* hydroxylated h-La2O3(0001) (10.0 OH nm⁻²), band of the O-H stretch of weakly hydrogen-bonded OH bonded to three La (the higher in wavenumber of 2 such; one mode per cell), 1.2 nm² surface cell: DFT (PBEsol) (remark: not checked against measurements; one of several forms of this termination) infrared intensity (per cell, field normal to the surface) 8.4 km/mol
* clean Ta(110), ordered monolayer of the thiol C6HF5S (R-SH → RS* + ½ H2, R = pentafluorophenyl), molecules packed at 3.26 per nm², 2 to a cell: optB88-vdW on rev-vdW-DF2 geometries (remark: not checked against measurements; noisy by about 0.05 eV) work function of the uncoated surface 4.99 eV